Calculated properties

When the recoil ejection of Cl from the surface of reconstructed m-HfO2(001) (initially bare) with 2.8 per nm² of O→2 Cl substitutions (Cl atom 2.26 Å below the topmost atom, with 3 Cl-Hf bonds to the surface, recoil along the outward surface normal, 1.06 nm² cell, 0 K) is calculated with HSE06 on r2SCAN geometries (remark: not checked against measurements), the frozen-geometry removal energy E_rem of neutral Cl is 5.61 eV.